First-principles data

| compound | symmetry | theory | remark | result |
|---|---|---|---|---|
| PrFeSi | P4/nmm | r2SCAN | 4f moments left out | magnetic moment 0.0 μB/atom |
| Zr in MER-type silica with 0 Ge | - | PBE-D4 | - | binding of H2O 80.6 kJ/mol; binding of CH3CN 97.6 kJ/mol; density 1.84 g/cm³; largest sphere that passes 2.5 Å |